First-principles data

Pd2Au2Sn [I4/mmm], on the lattice of Pd2Au2Al
functional: DFT (PBEsol)
phonon-limited resistivity at 300 K: 6 μΩ cm

Au$_5$Cu$_3$ [P4/mmm]
functional: PET-OMAD-S (machine-learned potential)
shear modulus (Hill average): 34.12 GPa
Young's modulus (Hill average): 95.44 GPa
elastic constant C11: 208.1 GPa
elastic constant C12: 129.1 GPa
elastic constant C13: 142.0 GPa
elastic constant C33: 171.0 GPa

TiMo$_3$ [P4/mmm]
functional: r2SCAN+D3(BJ)-ATM
computed band gap: 0.0 eV

hexagonal LiIO$_3$, +1.6% biaxial strain in the (0001) plane
functional: SCAN+rVV10
remark: doubtful: the cell isn't fully relaxed
energy relative to the unstrained cell: 3.051 meV/atom
mean in-plane stress, positive in tension: 1.983 GPa